2H-NbLiS2
functional: PBE
volumetric mass density: 4.27 g/cm3
energy relative to competing phases: -53 meV per atom
E_coh: 5.02 eV atom⁻¹